DFT results

compound  symmetry  system  functional  remark  result
RaSr2F6  I4/mmm  -  DFT-PBEsol  -  lowest optical phonon frequency at Γ (imaginary shown as negative) 70.09 1/cm
BaZrO₃  I4/mcm  Ba-site Ti (Ti_Ba), 1 in every 6 substituted  r²SCAN+D3(BJ)  doubtful: it includes the strain energy of another functional's geometry  substitution energy E_sub 3.7 eV
Ag₆Cu₃Al₂In  C2/m  -  DFT-r2SCAN  -  volume per atom 16 Å3/atom
Mg2Si  Pnma  Al substituting for Si, 1 in 16  DFT-r2SCAN  -  substitution energy E_sub 1.0 eV